crystal  system  theory  remark  out-of-plane electric field in the film (negative if it opposes the polarization) [MV/cm]
a shorted capacitor of polar (Pca21) HfO2 (001) between C-ended TiC(111) electrodes  8 cation planes thick, rock-salt TiC strained to fit the film, single domain, polarization counted from cubic fluorite  TASK on r2SCAN+rVV10 geometries  not checked against measurements; an electrode reconstructed; an interface reacted  7.4
a shorted capacitor of wurtzite Al0.67Sc0.33N (0001) between Ti-ended TiN(111) electrodes  8 cation planes thick, ordered alloy with zigzag chains of the rarer cation, rock-salt TiN strained to fit the film, abrupt single-domain model, with Ru in place of the metal of the electrode's first plane at its top interface, polarized toward the top interface  r2SCAN+rVV10  not checked against measurements; the electrode is strained by up to 5.6%  6.3